| crystal | case | method | remark | result |
|---|---|---|---|---|
| a-SiO2 with CH3 bonded to surface Si at 4.1 groups/nm² | C atom (in a molecule with no bond to the surface; bonded to H, C and 2 Co) of intact adsorbed dicobalt hexacarbonyl tert-butylacetylene, coverage 0.69 per nm² | r2SCAN ΔSCF on r2SCAN+rVV10 geometries | not checked against measurements; one small patch, and a learned potential made the glass | core-level C 1s binding-energy shift (relative to C bonded to H, C and 2 Co in gaseous CCTBA) -1.07 eV; initial-state part of the C 1s shift (relative to C bonded to H, C and 2 Co in gaseous CCTBA) -0.48 eV; final-state (screening) part of the C 1s shift (relative to C bonded to H, C and 2 Co in gaseous CCTBA) -0.59 eV |
| aqueous-phase Si–F bond breaking induced by the OH⁻ ion in Si(SiH3)3–F (model cluster for halogen-etched silicon) | 3 further explicit waters, etchant at 1 mol/L, associative path | ωB97M-V/C-PCM//B3LYP-D4 | this method missed its lab check; in ωB97M-V/SMD it lies below a neighboring minimum, so is no barrier from that side | Gibbs free energy of the first transition state (Si-O bond formation and H transfer) relative to the separated reactants at 25 °C 14.6 kJ/mol |
| an isolated pair of neutral Cr and In atoms | lowest electronic state found, spin-unrestricted | scalar-relativistic r2SCAN | - | excess of α over β electrons at an interatomic distance of 2.4 Å 5; excess of α over β electrons at an interatomic distance of 2.6 Å 5 |
| polar orthorhombic (Pca21) Hf0.5Zr0.5O2 | (111) film at 0% biaxial strain, one quasi-random Hf16Zr16O64 cell, uniform polarization reversal with oxygen crossing the cation planes, through Pbcm | r2SCAN+rVV10 | - | mean anion–cation relative displacement 0.691 Å; average dynamical charge per anion along the switching path -2.03 e |
| In-site Sn complexed with added H near the boundary between amorphous Al2O3 and the (001) face of bixbyite In2O3 | 3.7 Å into the bixbyite In2O3 from interface 1 | DFT-r2SCAN | one site in one model; this method missed its lab check | O–H interatomic distance, q = +2 0.981 Å; harmonic O-H stretch wavenumber, charge state +2 3411 cm-1; anharmonic ν(O-H), q = +2 3161 cm-1; O-D stretch frequency in the harmonic approximation, charge state +2 2483 cm-1; anharmonically corrected O-D stretch wavenumber for charge state +2 2351 cm-1 |
| gas-phase reaction ZnCl2 + H2O → ZnCl(OH) + HCl | - | PBE0-D3(BJ) | not checked against measurements | reaction enthalpy change, ΔH_rxn (298 K) 89.6 kJ/mol; ΔrS(298 K, 1 bar) 12 J/(mol K) |
| trisilylamine adsorbed on bare Mo(110) | coverage 0.89 per nm², intact | r2SCAN+rVV10 | partly dissociated, with a bond stretched by over 18%; at best metastable, as a reacted form is lower in r2SCAN+rVV10 | shortest Si-Mo bond length between adsorbate and surface 2.52 Å; shortest N-Mo bond length between adsorbate and surface 2.27 Å; shortest H-Mo bond length between adsorbate and surface 1.81 Å; largest Δr(Si–H) upon adsorption 0.279 Å; largest Δr(Si–N) upon adsorption 0.087 Å |
| gaseous Si(CH3)3(OCHO) | - | ωB97X-D3(BJ) | - | μ_tot 2.05 D |
| pair of neutral Na and Co atoms in vacuum | lowest electronic state found, spin-unrestricted | scalar-relativistic LDA | unlike r2SCAN's | excess of α over β electrons at an interatomic distance of 1.3 Å 0.00 |
| gas-phase DI process e⁻ + BH(CO) → 2e⁻ + BH⁺ + CO | - | B2GP-PLYP-D3(BJ)//ωB97X-D3(BJ) | not checked against measurements | Eth (thermochemical, 0 K) 11.52 eV |
| O vacancy near the interface of monoclinic HfO2 with its (001) face on amorphous SiO2 | 1.5 Å into the monoclinic HfO2 from interface 1, total charge 0, reaction: the O vacancy + H2 → 2 H on its cations | RPBE | one path at one site in one model; the H2 is bound to the site; a doubtful saddle; no saddle lies above both ends; not checked against measurements | reverse reaction barrier 1.28 eV |
| a 5-atom In cluster on bare tetragonal W2N(001), of the β-Mo2N type | lowest heaped or upright form | DFT-PBEsol | the surface is metastable, as it has a lower form | shortest In-In distance in the cluster 2.81 Å; minimum distance to surface N atoms 2.56 Å; net atomic charge summed over the cluster, Bader method 0.10 e; Σm_Hirshfeld over the cluster atoms (spin only) 0.0 Bohr magnetons; energy to detach the cluster from the support with its shape held frozen (positive if bound) 10.15 eV |